Computed values

Calculations on LuSeCl (space group F-43m) with DFT (PBEsol) yield a volume of 23.8 Å³/atom.

With DFT (PBEsol), we obtain for LaCu4In (space group F-43m) (+1% biaxial strain in the (001) plane) a volume of 16.3 Å³/atom.

With SCAN, we obtain for AlNbO4 (space group I-4m2) (-2% biaxial strain in the (001) plane) a volume of 11.2 Å³/atom.

With r²SCAN+rVV10, we obtain for BaPdSb (space group P-6m2) (fixed BaPdAs cell) a density of states within about 0.2 eV of the Fermi level of 0.534 states/eV per atom and a mean Fermi velocity of 5.255 10⁵ m/s.

With r2SCAN meta-GGA, we obtain for Mo6IrAl (space group P4/mmm) a volume of 15.2 Å³/atom.

Calculations on Mg3ZnSTe3 (space group Pmm2) with DFT (PBEsol) yield an energy of formation of -0.84 eV/atom.

Calculations on Mg6S5Se (space group C2/m) with DFT (PBEsol) yield a static permittivity of 15.6.

Calculations on Cd2ZnHgTe4 (space group Pm) with DFT (PBEsol) yield a bulk modulus of 43 GPa.

Calculations on Pt (space group R-3m) with HSE06 hybrid DFT (remark: doubtful: it includes the strain energy of another functional's geometry) yield an energy relative to the fcc structure of 49.21 meV/atom.

Calculations on Co4Zn (space group I4/m) (at 12 GPa) with r2SCAN meta-GGA yield a calculated band gap of 0.00 eV.

With HSE06 hybrid DFT, we obtain for NaTlZnS2 (space group C2/m) a calculated smallest direct gap of 2.422 eV.

With HSE03, we obtain for Mg4CuGa (space group I422) (+3% (100) biaxial strain, out-of-plane dimension fixed) a calculated band gap of 0.00 eV.

Calculations on Rb2KAu3Bi2 (space group R-3m) (at a pressure of 1 GPa) with DFT (PBEsol) yield a calculated smallest direct gap of 0.888 eV.

Calculations on Mg2Pd3Sb (space group P-3m1) with HSE06 hybrid DFT yield a density of states within about 0.2 eV of the Fermi level of 0.300 states/eV per atom.

With SOGGA, we obtain for Mg2Zn4S5Te (space group P3) (remark: doubtful: it includes the strain energy of another functional's geometry) an energy of formation of -0.87 eV/atom.

Calculations on CdZn3Hg2S5Se (space group Cm) (+3.6% (001) biaxial strain, out-of-plane dimension fixed) with r2SCAN meta-GGA (remark: without LO-TO splitting) yield a top optical phonon of 292 cm-1.

With DFT (PBEsol), we obtain for Ba2H2O2ClBr (space group P3m1) (remark: without LO-TO splitting) a top optical phonon of 3635 cm-1.

Calculations on Ir2Cu3Al3 (space group P-62m) with SevenNet-l3i5 (machine-learned potential) yield a shear modulus (Hill average) of 37.05 GPa, a Young's modulus (Hill average) of 101.4 GPa, an elastic constant C11 of 163.7 GPa, an elastic constant C12 of 113.6 GPa, an elastic constant C13 of 96.02 GPa and an elastic constant C33 of 221.8 GPa.

With DFT-LDA, we obtain for Ge2SiN4 (space group Fd-3m) (+3% biaxial strain in the (111) plane, other dimensions held) a calculated smallest direct gap of 1.253 eV.

Calculations on Ta10MoW (space group C2/m) with optB88-vdW yield a density of states within about 0.4 eV of the Fermi level of 1.138 states/eV per atom.

Calculations on Ga2AlPSb2 (space group Imm2) with PET-OMat-S (machine-learned potential) yield an elastic Debye temperature of 298.0 K.

Calculations on Mn3FeAg2Al6 (space group I4mm) with DFT (PBEsol) yield a bulk modulus of 132 GPa.

With HSE06 hybrid DFT, we obtain for NaAgZnSiTe4 (space group I-4) a lowest optical phonon at the zone centre (negative if imaginary) of 26.14 cm⁻¹.

Calculations on Ag2CdZrS4 (space group I-42m) ((100)-plane biaxial strain: -1.5%) with r2SCAN meta-GGA yield a volume of 24.4 Å³/atom.